Simulation summary

## amorphous SiO2 with 4.1 OH per nm², reaction O-H* + MoCl5 → O-MoCl4* + HCl at a full inhibitor layer of CF3COOH (bound by CF3COOH + OH* → C2O2F3* + H2O; 3.4 per nm²), 1.45 nm² cell, gas at 10 Pa
transition-state theory on rev-vdW-DF2//r²SCAN+rVV10 results
remark: not checked against measurements; a higher saddle may lie on the way; one patch of a glass that a learned potential made; the slab has a lower form; with estimated vibrations
base-10 logarithm of the unimolecular rate constant from the adsorbed state in s⁻¹ at 400 °C: -5.3

## surface reaction W(OH)Cl4* + H* ⟶ WCl4* + H2O* on the W(110) slab
r²SCAN+rVV10//rev-vdW-DF2 results
remark: the same calculation in rev-vdW-DF2 missed its lab check; only an estimate, as no saddle converged
reaction barrier referenced to the separately adsorbed reactants: 1.52 eV

## tetragonal (P42/nmc) ZrO2 with Ge on 6.25% of the cation sites, clamped to the polar phase's (111) plane at -2% biaxial strain, in its own lowest orientation, one quasi-random Zr30Ge2O64 cell
DFT (PBEsol) results
remark: the same calculation in r2SCAN+rVV10 missed its lab check
total energy relative to the ferroelectric orthorhombic (Pca2_1) film: -40.5 meV per formula unit

## alpha-Ti (space group P63/mmc), Cd on Ti's site
DFT (PBEsol) results
remark: this method missed its lab check
lowest principal elastic dipole moment (positive sign: defect expands the lattice): 1.1 eV
P_2, elastic dipole tensor eigenvalue with P_1 ≤ P_2 ≤ P_3 (positive for expansion): 1.1 eV
highest principal component of the elastic dipole tensor, P_max (positive for expansion of the host): 3.5 eV

## aqueous cleavage of the Hf-O bond of Hf(OH)3-OTi(OH)3 (a cluster model of doped or mixed HfO2) by F⁻, 3 added explicit waters, c(etchant) = 1 mol/L, via initial addition of the new group to the metal
ωB97M-V/SMD//B3LYP-D4 results
remark: this method missed its lab check; includes the metal's uptake of water; the metal may hold too few waters; forms with a further bridge, which can be much lower, were left out
electronic energy of the exit-channel complex relative to the separated-reactant asymptote: -135.3 kJ mol⁻¹

## amorphous InGaZnO4 of low density (5.24 g/cm³), O atom (neighbours Ga at 1.87 Å (which has 4 O), Ga at 1.94 Å (5 O), Zn at 1.99 Å (4 O)), defect-free, quenched sample 2, 1 eV broadening, energy scale calibrated to ZnO's measured peak
r²SCAN with a full core hole results
remark: such values missed their lab check; a learned potential made the glass
O K-edge XANES onset energy at σ = 0.25 Mb: 531.93 eV
normalized first moment of the O K-edge XAS spectrum over 528–548 eV: 538.90 eV
E_peak (O K-edge XAS, peak 1 of 4): 534.1 eV
O K-edge absorption peak energy (2nd of 4 peaks): 536.6 eV
position of the 3rd of 4 oxygen K-edge X-ray absorption peaks: 541.1 eV
location of the 4th of 4 maxima in the O K-edge absorption cross-section: 545.3 eV

## 8-formula-unit perovskite BaTiO3 cell containing 1 Al and 1 Ta in place of Ti atoms, lowest in energy of the arrangements tried, relaxed to σ_ij = 0, Cm space group
r²SCAN+rVV10 results
remark: not checked against measurements
Ti effective coordination number: 5.4
max. Ti displacement from ideal site: 0.17 Å
average length of the bonds to tantalum: 1.996 Å
shortest bond distance involving tantalum: 1.984 Å
Ta effective coordination number: 6
max. Ta displacement from ideal site: 0.04 Å

## distorted, bare (100) slab of cubic TaN, O atom (bonded to H and C, and to Ta of the surface) of intact adsorbed MeOH, 0.65 nm⁻² coverage
RPBE ΔSCF on r²SCAN+rVV10 geometries results
remark: not checked against measurements; the thin slab distorts; the surface is metastable, as it has a lower form; the slab is probably too thin, so it may be 0.4 eV off
core-level O 1s binding-energy shift (relative to O bonded to H and C in gaseous MeOH, after adding the adsorbate-free surface's work function): -1.41 eV

## intermetallic CuAl2 (space group I4/mcm, #140), random substitution of aluminum by copper, Al-site fraction 18%, overall site fraction 11.9/100, no phonons, direction-averaged
LDA + Kubo-Greenwood on PBEsol geometries results
remark: not checked against measurements; over 15% unsure, as the sampled cells differ; the lattice partly rebuilt itself on relaxing; a cell changed shape, which a film might not allow
ρ_0: 21.8 μΩ-cm
residual electrical resistivity normalized by defect concentration: 1.8 μΩ cm per % of sites

## beta-Si3N4, Ta-for-Si substitution (Ta_Si), charge 0, spin 1/2, about Cs symmetry, nucleus: Ta with 5 N at 1.94 to 2.73 Å, part of the defect and with the most spin
DD-PBE0 on HSE06 geometries results
remark: transition-metal guests' couplings missed their lab check; the orbital term is left out, and may be large; the isotropic part lacks core polarization
A_dip(¹⁸¹Ta) (A∥ = A_iso + 2A_dip): 62.3 MHz

## cleavage of the Ge–Si bond by aqueous HF2⁻ in the Ge(SiH3)(OH)2-SiH3 cluster model of SiGe, 1 further explicit water, etchant at 1 mol/L, associative path
ωB97M-V/C-PCM//B3LYP-D4 results
remark: this method missed its lab check; with so few waters the separated reactants lie too high, so the etchant seems too reactive
ΔG_RC relative to isolated reactants (T = 25 °C): 12.3 kJ mol⁻¹
free energy of the Ge–F bond-forming transition state TS1 relative to the isolated reactants at 25 °C: 51.6 kJ mol⁻¹
Gibbs free energy of the first intermediate (adduct) relative to the separated reactants at 25 °C: 29.5 kJ mol⁻¹
relative free energy of the bond-cleaved second intermediate bearing a new group on its center (25 °C, sum of isolated reactants set to zero): 113.4 kJ mol⁻¹
ΔG(separated reactants → TS3) at 25 °C with 3 H transfers in TS3: 123.2 kJ mol⁻¹
free energy of the product complex with respect to the isolated reactants at 25 °C: -33.6 kJ mol⁻¹

## pristine Cu(110) after an uptake of 1.4 Cl atoms nm⁻², recoil ejection of Cl from the surface, chlorine at the very top of the slab, attached through 2 Cl–Cu bonds, recoiling perpendicularly outward, 0 K, 0.72 nm² cell
DFT (r2SCAN) results
mean length of its Cl-Cu bonds to the surface (before the kick): 2.24 Å
initial Bader charge of the Cl recoil atom: -0.56 e
mean Bader charge on the bonded Cu neighbors before the kick: 0.20 e